DFT results

Zn$_{3}$Be$_{2}$S$_{3}$Se$_{2}$ in R3m, neutral vacancy on the sulfur sublattice (next to 3 Be and 1 Zn), 40-atom cell, from the pure elements by hybrid DFT (HSE06) (remark: doubtful: it includes the strain energy of another functional's geometry) => E$_{f}$ 4.60 eV
Ru$_{3}$Sc$_{3}$Ge$_{2}$Si in P$\bar{6}$2m, neutral interstitial hydrogen atom, 27-atom cell, from the pure elements by r2SCAN+rVV10 => E$_{f}$ 0.13 eV
Al$_{2}$Y$_{6}$N in Fm$\bar{3}$m, neutral interstitial hydrogen atom, 36-atom cell, from the pure elements by r2SCAN+D3(BJ) => E$_{f}$ -0.95 eV
AlNiIrY$_{2}$ in Imm2, neutral vacancy on the yttrium sublattice, 30-atom cell, from the pure elements by DFT (r2SCAN) => E$_{f}$ 2.90 eV
Nb2CN in P3m1, neutral C vacancy (site 2 of 2), 32-atom cell, from the pure elements by PET-OMat-S (machine-learned potential) => E$_{f}$ 0.76 eV
MoTaS$_{2}$Se$_{2}$ in P3m1, neutral native molybdenum interstitial, 36-atom cell, from the pure elements by hybrid DFT (HSE06) (remark: doubtful: it includes the strain energy of another functional's geometry) => E$_{f}$ 2.85 eV
ScNi2Ga in Fm-3m, neutral Ni vacancy, 32-atom cell, from the pure elements by DFT (PBEsol) => E$_{f}$ 0.55 eV
Hf3TaSe8 in P-3m1, neutral Ta-on-Hf antisite (site 1 of 2), 36-atom cell, from the pure elements by r2SCAN+rVV10 (remark: doubtful: it includes the strain energy of another functional's geometry) => E$_{f}$ 2.23 eV
Ir$_{2}$MnV in P4/mmm, neutral vacancy on the iridium sublattice, 32-atom cell, from the pure elements by DFT (r2SCAN) (remark: doubtful) => E$_{f}$ 2.70 eV
Ir$_{2}$Y$_{5}$Sb in Fmmm, neutral vacancy on the yttrium sublattice (3-fold site), 32-atom cell, from the pure elements by DFT (r2SCAN) => E$_{f}$ 2.60 eV
Ba$_{2}$SeH$_{2}$ in P$\bar{3}$m1, neutral vacancy on the hydrogen sublattice, 30-atom cell, from the pure elements by vdW-DF-C09 (remark: doubtful: it includes the strain energy of another functional's geometry) => E$_{f}$ 1.66 eV
Y$_{4}$SiSe$_{3}$ in I4/mmm, neutral silicon-on-selenium antisite (site 2 of 2), 32-atom cell, from the pure elements by OFR2 (remark: doubtful: it includes the strain energy of another functional's geometry) => E$_{f}$ 1.86 eV
AuBa$_{2}$ in I4/mmm, neutral native barium interstitial, 27-atom cell, Ba-rich by hybrid DFT (HSE06) (remark: doubtful: it includes the strain energy of another functional's geometry) => E$_{f}$ 2.45 eV
NbCrCN in R3m, neutral nitrogen-on-carbon antisite, 28-atom cell, from the pure elements by hybrid DFT (HSE06) (remark: doubtful: it includes the strain energy of another functional's geometry) => E$_{f}$ -1.00 eV
Cu$_{2}$NiBa in R3m, neutral copper-on-nickel antisite, 32-atom cell, from the pure elements by DFT (PBEsol) => E$_{f}$ 0.00 eV
SnPbSSe in Cm, neutral sulfur-on-lead antisite (site 1 of 2), 36-atom cell, from the pure elements by r2SCAN+rVV10+SOC (remark: doubtful: it includes the strain energy of another functional's geometry) => E$_{f}$ 1.73 eV
AgPd$_{3}$Ca$_{2}$As$_{4}$ in P$\bar{4}$m2, neutral arsenic-on-silver antisite, 40-atom cell, from the pure elements by hybrid DFT (HSE06) (remark: doubtful: it includes the strain energy of another functional's geometry) => E$_{f}$ 0.81 eV
CuLaCaSe$_{2}$Te in Cmcm, neutral copper-on-tellurium antisite, 36-atom cell, from the pure elements by SG4 (remark: doubtful: it includes the strain energy of another functional's geometry) => E$_{f}$ 3.98 eV
ordered AlP$_{0.5}$Sb$_{0.5}$ in R3m, neutral vacancy on the aluminum sublattice (next to 3 P and 1 Sb), 72-atom cell, from the pure elements by vdW-DF3-opt2 (remark: doubtful: it includes the strain energy of another functional's geometry) => E$_{f}$ 2.65 eV
Al$_{3}$Ga$_{4}$P$_{4}$As$_{3}$ in Imm2, neutral vacancy on the gallium sublattice (site 3 of 4), 28-atom cell, from the pure elements by PBEsol+D3(BJ) (remark: doubtful: it includes the strain energy of another functional's geometry) => E$_{f}$ 4.05 eV
Ga$_{3}$Pt$_{4}$HfCa$_{2}$ in P$\bar{4}$m2, neutral vacancy on the platinum sublattice (site 2 of 3), 30-atom cell, from the pure elements by hybrid DFT (HSE06) (remark: doubtful: it includes the strain energy of another functional's geometry) => E$_{f}$ 2.11 eV
Cr$_{4}$WSc in F$\bar{4}$3m, neutral vacancy on the chromium sublattice, 24-atom cell, from the pure elements by r2SCAN-L (remark: doubtful: it includes the strain energy of another functional's geometry) => E$_{f}$ 3.01 eV
V3Ir in Fm-3m, neutral Ir vacancy, 32-atom cell, V-rich by PET-OMat-S (machine-learned potential) => E$_{f}$ 2.71 eV
AlIn$_{5}$As$_{2}$Sb$_{4}$ in P1, neutral vacancy on the indium sublattice (site 1 of 5), 36-atom cell, from the pure elements by DFT (PBEsol) (remark: doubtful) => E$_{f}$ 2.72 eV
Ni$_{9}$CeSi$_{2}$ in I4$_{1}$/amd, neutral silicon-on-nickel antisite (10-fold site), 24-atom cell, from the pure elements by DFT (PBEsol) => E$_{f}$ -0.78 eV
Ba8Au2AgP in P2/m, neutral Au vacancy, 24-atom cell, from the pure elements by DFT (PBEsol) => E$_{f}$ 1.51 eV
Li2CaZrAs4 in P4mm, neutral As-on-Li antisite, 32-atom cell, from the pure elements by DFT (PBEsol) => E$_{f}$ 1.36 eV
Al$_{6}$P$_{2}$As$_{3}$Sb in Pmm2, neutral interstitial fluorine atom, 24-atom cell, from the pure elements by SevenNet-0 (machine-learned potential) => E$_{f}$ -2.64 eV
La6GeBi2Te3 in C2/m, neutral La interstitial, 36-atom cell, from the pure elements by vdW-DF2 (remark: doubtful: it includes the strain energy of another functional's geometry) => E$_{f}$ 4.29 eV
ReLi$_{2}$O$_{3}$ in R$\bar{3}$c, neutral lithium-on-rhenium antisite, 48-atom cell, from the pure elements by PET-OMat-S (machine-learned potential) => E$_{f}$ -3.92 eV
Ni$_{3}$Pd$_{4}$Co$_{2}$Fe$_{3}$ in Pmm2, neutral palladium-on-cobalt antisite (next to 2 Co, 4 Fe and 6 Pd), 48-atom cell, from the pure elements by DFT (r2SCAN) => E$_{f}$ -0.26 eV
Zn$_{2}$Ti$_{3}$N in P4$_{1}$32, neutral vacancy on the zinc sublattice, 24-atom cell, from the pure elements by MS0 (remark: doubtful: it includes the strain energy of another functional's geometry) => E$_{f}$ 2.46 eV